Computed values

We ran scalar-relativistic PBE0 on an isolated system of one neutral zirconium atom and one neutral lanthanum atom (lowest electronic state found, relative to the separate atoms) (remark: not checked against measurements) and found that its interaction energy (0.35 Å apart) is 8554.5 eV, its interaction energy (0.4 Å apart) is 5873.9 eV, its interaction energy (0.45 Å apart) is 4217.3 eV, its interaction energy (0.5 Å apart) is 3125.1 eV, its interaction energy (0.6 Å apart) is 1784.4 eV and its interaction energy (0.7 Å apart) is 1034.0 eV.

We ran LAK on r²SCAN geometries on an O atom (neighbours Ga at 1.81 Å (which has 4 O), Ga at 1.89 Å (4 O), In at 2.19 Å (6 O); 2.63 Å from the defect) at an O vacancy (charge +1; the missing O was bonded to 2 Ga and 1 Zn; nearest metals Ga at 1.8 Å, Ga at 1.8 Å, Zn at 2.2 Å, Ga at 3.2 Å and In at 3.4 Å) in InGaZnO4 in a low-density amorphous state at 5.24 g/cm³ (remark: a learned potential made the glass; this form is never the stable one in HSE06) and found that its net s spin on the atom (in its PAW sphere) is 0.006 electrons and its net p spin on the atom (in its PAW sphere) is 0.054 electrons.

When one impact of a neutral 14.3 eV Xe atom on bare Pt(111) (incident at 45° from the normal, on a line that passes 1.72 Å from Pt at the top and 1.99 Å from Pt at the top, slab at 0 K, depths below the host's highest atom, negative above it) is calculated with r²SCAN molecular dynamics (remark: one trajectory, not a mean), the gain in potential energy (at 1.3 fs) is -0.06 eV, the gain in potential energy (at 16.5 fs) is -0.10 eV, the gain in potential energy (at 30.6 fs) is -0.11 eV, the gain in potential energy (at 44.8 fs) is -0.01 eV, the gain in potential energy (at 59 fs) is 0.52 eV and the gain in potential energy (at 73.9 fs) is 2.92 eV.

We ran r²SCAN+rVV10 on H2 adsorbed on a full inhibitor layer of acetylacetone (enol) (bound by Hacac + OH* → C5H7O2* + H2O; 3.6 per nm²) on amorphous Al2O3 with 7.2 OH per nm² (1.11 nm² cell) (remark: one patch of a glass that a learned potential made; the slab has a lower form) and found that its shortest distance from the molecule's H to the surface's H is 2.00 Å and its net Bader charge of the adsorbed molecule is 0.00 e.

We ran r²SCAN+rVV10//rev-vdW-DF2 on breakdown of CCCCC already adsorbed on rhodium (211) into CCC* and C2* (remark: not checked against measurements; the slab's lower magnetic state isn't used) and found that its reaction energy (each species adsorbed separately) is -0.80 eV.

When one Pb atom on defect-free freestanding single-layer 1H-NbS2 is calculated with RPBE on rev-vdW-DF2 geometries (remark: not checked against measurements), the barrier to pass through the sheet from where it lands is 5.86 eV.

We ran transition-state theory on HSE06-D3(BJ)//r²SCAN+rVV10 on the reaction Al (second layer) + Si (top layer) → Al (top layer) + Si (second layer) (direct exchange between the top two layers; the two bonded atoms swap places directly, with no adatom or vacancy to help) on adsorbate-free Si(001)-(2×1) strained biaxially by +3.0% in the surface plane (2.51 nm² cell) (remark: not checked against measurements; a bare dimer is flat rather than buckled in some state; its electronic state is in doubt; on this stretched face a flat dimer may be lower) and found that its log10 of the rate constant of crossing the barrier in s⁻¹ (from an intermediate, 400 °C) is -0.4, its log10 of the rate constant of crossing the barrier in s⁻¹ (from an intermediate, 600 °C) is 2.8, its log10 of the rate constant of crossing the barrier in s⁻¹ (from an intermediate, 800 °C) is 4.8 and its log10 of the rate constant of crossing the barrier in s⁻¹ (from an intermediate, 1000 °C) is 6.2.

We ran HSE06 on B at an interstitial site in 3C-SiC (charge +1) (remark: from a small supercell, whose images affect the defect strongly) and found that its on-site force constant of B (softest direction) is 9.7 eV/Å², its on-site force constant of B (intermediate direction) is 23.6 eV/Å² and its on-site force constant of B (stiffest direction) is 23.6 eV/Å².

When adsorbed SiH4 + adsorbed Br → adsorbed SiH3 + adsorbed HBr on Si-terminated Mo3Si(110) is calculated with RPBE//rev-vdW-DF2, the activation barrier from the separately adsorbed reactants is 1.30 eV.

When interstitial W in tetragonal BaTiO3 [P4mm] is calculated with r2SCAN (remark: the perfect host is probably unstable at 0 K; the spin is unsure; a lower state may be missing), the unpaired electrons (charge +5) is 1.

When Hf3Ni7 [P-1] (r2SCAN structure, axes a < b < c) is calculated with LAK + Boltzmann transport with a constant mean free path (remark: not checked against measurements), the transverse orbital magnetoresistance Δρ/ρ (averaged over three axes, with field times mean free path at 100 T nm) is 3.2 %, the transverse orbital magnetoresistance Δρ/ρ (averaged over three axes, with field times mean free path at 1000 T nm) is 72 %, the longitudinal orbital magnetoresistance Δρ/ρ (averaged over three axes, with field times mean free path at 100 T nm) is 1.9 % and the longitudinal orbital magnetoresistance Δρ/ρ (averaged over three axes, with field times mean free path at 1000 T nm) is 36 %.

We ran RPBE//rev-vdW-DF2 on cyclo[C(C(C)(CH2))CCC(CH3)(O)CHCH](ads) → cyclo[C(C(C)(CH))CCC(CH3)(O)CHCH](ads) + H(ads) on Ru(10-11) (remark: not checked against measurements) and found that its reaction energy (each species adsorbed separately) is 0.18 eV.

When t-Hf0.5Zr0.5O2:Tb (P42/nmc) with 12.5% Tb on the cation sublattice and 3.12% charge-compensating V_O on the O sublattice (stress-free, one quasi-random Hf14Zr14Tb4O62 cell) is calculated with r2SCAN (remark: not checked against measurements; the tetragonal cell is distorted, and is tetragonal only on average; nearer to cubic than to tetragonal; 4f levels left out), the theoretical band gap (counting any defect levels) is 4.45 eV.

We ran HSE06+D3(BJ)//r²SCAN+rVV10 on 2-atom Cu nucleus on H-terminated Si(111) (1 H per top Si) (lowest form found, unreacted with the surface) (remark: the same calculation in r2SCAN+rVV10 missed its lab check; an atom lies within the surface; includes the cost of raising sunken adatoms to the surface; rests on an intact structure that is metastable against reacting with the surface) and found that its binding energy per atom against isolated adatoms (positive if bound) is -0.05 eV and its energy to detach one atom as an isolated adatom is -0.10 eV.

When the gas-phase dissociative electron attachment e⁻ + Mo(EtCp)(CO)(NO) → Mo(CO)(NO)⁻ + EtCp is calculated with B2GP-PLYP-D3(BJ)//ωB97X-D3(BJ) (remark: not checked against measurements), the thermochemical threshold energy at 0 K is 3.74 eV.

We ran HSE06 (relaxed in HSE06) on two H at a single O vacancy site in amorphous In Ga Zn oxide with In, Ga and Zn in the atomic ratio 4:2:3 (remark: a learned potential made the glass; not checked against measurements; in r2SCAN it would probably ionise first at some sites; a larger cell would probably lower r2SCAN's barrier at some sites) and found that its standard deviation over sites of the lowest single-hop barrier (charge 0, from two H on metals to one H on metal and a hydroxyl) is 0.44 eV.

We ran r²SCAN+rVV10//rev-vdW-DF2 on the reaction B2* → 2 B* on Al-terminated θ-CuAl2(001) (remark: not checked against measurements) and found that its reaction energy (each species adsorbed separately) is 0.31 eV.

We ran ωB97M-V//ωB97X-D3(BJ) on the gas-phase fragmentation of precursor ion [Pt(CO)3(NH3)]⁻ (a loose complex) to product ion [Pt(CO)3]⁻ by neutral loss of NH3 (remark: not checked against measurements) and found that its dissociation energy at 0 K is 0.24 eV.

When the N_O defect in a-In-Ga-Zn-O with a cation ratio of In:Ga:Zn = 2:1:2 (at an O site originally bonded to Ga at 1.80 Å, Zn at 1.96 Å, In at 2.10 Å) is calculated with HSE06 (remark: a learned potential made the glass; not checked against measurements, and a related check on crystals missed; the RPA puts such levels lower in energy; one site in one model), the transition level below conduction band (+1/-1) is 0.85 eV.

When one added water molecule (whole or as two hydroxyls) in amorphous In-Zn oxide (In:Zn = 1:3) (at a site beside a void where it rests at charge 0 as two hydroxyls, with O bonded to Zn at 2.00 Å, Zn at 2.02 Å, Zn at 2.04 Å, and O bonded to In at 2.16 Å, Zn at 2.21 Å, Zn at 2.26 Å, Fermi level at the conduction band minimum, against water vapour) is calculated with HSE06 (relaxed in HSE06) (remark: a learned potential made the glass; not checked against measurements, and a related check on crystals missed; without dispersion; one site in one model), the formation energy (charge 0) is -0.78 eV.

We ran r²SCAN+rVV10 on the reaction O-H* + GeH4 → O-GeH3* + H2 on amorphous SiO2 with 4.1 OH/nm² (1.45 nm² cell) (remark: one patch of a glass that a learned potential made; the slab has a lower form) and found that its H-H distance at the transition state (a bond that the reaction forms) is 0.78 Å, its Ge-O distance at the transition state (a bond that the reaction forms) is 2.75 Å, its O-H distance at the transition state (a bond that the reaction breaks) is 1.84 Å, its Ge-H distance at the transition state (a bond that the reaction breaks) is 2.18 Å, its lower bound on the transition state's imaginary frequency is 165 cm-1 and its zero-point correction to the transition-state energy (relative to the separated reactants) is 0.00 eV.

When a free-standing 0.77 nm thick (100) film of NiSi [Pnma] (12 atomic layers, both faces Si-terminated and cut 0.87 Å above the next Ni layer, with 5.4 F atoms/nm² adsorbed in an ordered layer on the top face, 300 K, current along [010]) is calculated with PBEsol on rescaled r²SCAN geometries (remark: not checked against measurements), the ballistic conductance per width is 5.88 G₀/nm, the ballistic conductance per cross-sectional area is 0.595 ×10¹⁵ S/m², the ratio to the bulk's ballistic conductance per area is 1.03, the ratio to the bulk's conductivity (at the same constant relaxation time) is 0.623 and the ratio to the clean film's ballistic conductance (along the same crystal direction) is 0.901.

We ran rev-vdW-DF2 on cyclo[CH2CH2CH2CH2CH](ads) on Mo(110) and found that its net Bader charge on the adsorbate is -0.48 e, its work function change on adsorption (one adsorbate per 1.12 nm²) is -0.90 eV and its highest harmonic wavenumber of the adsorbate is 2999 cm-1.

When the AbbA CaB stacking configuration of the parallel ZrS2-on-GaSe bilayer (sites lettered from the bottom, anions in capitals, strained to a common lattice) is calculated with rev-vdW-DF2 with spin-orbit coupling (remark: not checked against measurements), the valence band maximum relative to the vacuum above (at 0.14 of the way from Γ to K) is -5.951 eV, the share of the valence band maximum on layer 1 from the bottom is 89 %, the share of the valence band maximum on layer 2 from the bottom is 11 %, the conduction band minimum relative to the vacuum above (at M) is -5.421 eV, the share of the conduction band minimum on layer 1 from the bottom is 1 % and the share of the conduction band minimum on layer 2 from the bottom is 99 %.

We ran r²SCAN-D4//ωB97X-D3(BJ) on gaseous MoF2 (name: molybdenum difluoride) (remark: not checked against measurements) and found that its vertical ionization energy is 9.04 eV, its adiabatic ionization energy is 8.89 eV and its vertical electron affinity is 0.75 eV.

We ran PBEsol ΔSCF on r²SCAN+rVV10 geometries on a C atom (bonded to 2 H, N and C; one of 4 alike) of intact adsorbed Zr(NEtMe)4 on CoSi2(111) (bare, Si-Co-Si termination) (coverage 0.91 per nm²) (remark: its lab check passed, but had no case like this) and found that its core-level C 1s binding energy (from the Fermi level, calibrated to one measured line) is 285.68 eV.

We ran PBEsol on HSE06 geometries on C on O's site next to N on O's site in β-Ga2O3 [C2/m] (charge 0, spin 1/2, on the O site with 3 Ga at a mean 1.87 Å and the O site with 3 Ga at a mean 1.87 Å, about Cs symmetry, nucleus: Ga with 3 O at 1.83 to 1.84 Å and 1 N at 1.97 Å, 2.75 Å from the atom with the most spin, mean of 2 alike) (remark: this charge is never the stable one) and found that its quadrupole coupling eQVzz/h of ⁶⁹Ga is -18.2 MHz and its net spin on the atom (in its Voronoi cell) is 0.026 electrons.

We ran ωB97M-V//ωB97X-D3(BJ) on the gas-phase dissociation Ru(CO)(PMe3)⁻ → Ru(CO)⁻ + PMe3 (remark: not checked against measurements) and found that its dissociation energy at 0 K is 1.08 eV.

When a free-standing 0.64 nm thick (110) film of IrAl [Pm-3m] (3 atomic layers, with 7.9 H atoms/nm² adsorbed in an ordered layer on the top face, 300 K, current along [001]) is calculated with r2SCAN (remark: not checked against measurements), the ballistic conductance per width (Fermi level shifted by -0.2 eV) is 7.62 G₀/nm, the ballistic conductance per width (Fermi level shifted by -0.1 eV) is 7.94 G₀/nm, the ballistic conductance per width (Fermi level shifted by +0.1 eV) is 6.52 G₀/nm and the ballistic conductance per width (Fermi level shifted by +0.2 eV) is 6.08 G₀/nm.

When the gas-phase dissociative ionization e⁻ + GaMe2(AsH3) → GaMe2⁺ + AsH3 + 2 e⁻ is calculated with B2GP-PLYP-D3(BJ)//ωB97X-D3(BJ) (remark: not checked against measurements), the thermochemical threshold energy at 0 K is 6.12 eV.

When chlorine at the Σ5 (310)[001] symmetric tilt grain boundary in fcc iridium (one solute atom per 0.94 nm²) is calculated with RPBE (remark: only its sign in r2SCAN was checked against measurements), the Rice-Wang change in the work of separation per solute atom (negative if embrittling) (solute left where the cleavage finds it) is -3.85 eV.

We ran r²SCAN+rVV10 on the reaction GeH4(g) + Cl* → H* + GeH3Cl(g) (exchange with a surface group; the two bonds swap partners) at a surface Sn atom next to Ge on Ge(001)-(2×1):Cl (2.56 nm² cell) (remark: not checked against measurements) and found that its activation barrier (from the adsorbed state) is 1.31 eV, its transition-state energy (relative to the separated reactants) is 1.14 eV, its reverse barrier (from the adsorbed products) is 1.13 eV and its overall barrier (largest rise from any state to a later one, desorption included) is 1.31 eV.